First-principles data

* MgZnO2 [Pmc21], (010) surface, 16.8 Å film: r²SCAN ionization potential (IP) 5.17 eV
* Pb5Se3Te2 [C2/m], (100) surface, 12.9 Å film: revPBE ionization potential (IP) 4.36 eV
* CrB-type CaSi [Cmcm], (001) surface, 7.8 Å film: GGA-PBE work function Φ 3.44 eV
* TiZrSrBaO6 [F-43m, No. 216]: LDA conduction-band effective mass 0.55 mₑ
* Ir6YLuBC3 [P-6m2, No. 187]: RPBE E_f -0.10 eV per atom
* Re2AuAgO8 [I-4, No. 82]: GGA-PBEsol frequency of the highest optical mode at Γ in the computed cell 899.4 cm⁻¹
* Cd2MgTe3 (11-20) surface [P3m1, No. 156], 9.3 Å thick film: r²SCAN (remark: doubtful: it includes the strain energy of another functional's geometry) γ_surf 0.30 J/m²
* CuYAs2 [P4/nmm, No. 129]: GGA-PBE (remark: doubtful: it includes the strain energy of another functional's geometry) E_f -0.80 eV per atom
* Al3GaIn2N6 [P3m1, No. 156]: HSE calculated largest eigenvalue gap in the neighborhood of the Fermi level 1.988 eV, calculated highest occupied to lowest unoccupied eigenvalue gap 1.988 eV
* Al2Y2GeSi (010) surface [Amm2, No. 38], 4.0 Å thick film: GGA-PBEsol (remark: doubtful) electronic DOS in a window of about ±0.2 eV centered on the Fermi energy 0.478 states/eV per atom
* zinc-blende CdS [F-43m, No. 216]: GGA-PBEsol lattice parameter a 5.824 angstrom; vs expt.: a = 5.83 Å (zincblende, 300 K)
* simple cubic Ge [Pm-3m], (001) surface, 16.3 Å film: GGA-PBE (remark: doubtful: the k-mesh, or the interpolation on it, may be too coarse) mean nearest-neighbour (NN) spacing 2.634 angstrom, extent of the slab's atomic coordinates along the surface normal 13.34 angstrom